Simulation summary

MgHgCd2S4 [I-42m] / strained cells' levels (r2SCAN, without spin-orbit coupling) / electrons' deformation potential 3.6 eV
SnGeTe<sub>2</sub> [R3m] / strained cells' levels (r2SCAN, without spin-orbit coupling) / electrons' deformation potential 2.0 eV
ScTlSe<sub>2</sub> [R-3m], temperature: 900, bands: hse06, carriers: electrons, doping: 19 / strained cells' levels (r2SCAN, without spin-orbit coupling) / electrons' deformation potential 1.9 eV
CsSn2GeSb3 [Pnma], temperature: 900, bands: hse06, carriers: electrons, doping: 19 / strained cells' levels (r2SCAN, without spin-orbit coupling) / electrons' deformation potential 2.2 eV
BiMg<sub>3</sub>Sb<sub>5</sub> [I2<sub>1</sub>2<sub>1</sub>2<sub>1</sub>], temperature: 900, bands: hse06, carriers: electrons, doping: 19 / strained cells' levels (r2SCAN, without spin-orbit coupling) / electrons' deformation potential 2.4 eV
CdHgMg<sub>2</sub>Se<sub>4</sub> [I-42m] / strained cells' levels (r2SCAN, without spin-orbit coupling) / electrons' deformation potential 3.3 eV
Te<sub>3</sub>S [P3<sub>1</sub>21], temperature: 600, bands: hse06, carriers: electrons, doping: 19 / strained cells' levels (r2SCAN, without spin-orbit coupling) / electrons' deformation potential 2.0 eV
GaInTe<sub>2</sub> [R3m], temperature: 600, bands: hse06, carriers: electrons, doping: 19 / strained cells' levels (r2SCAN, without spin-orbit coupling) / electrons' deformation potential 2.5 eV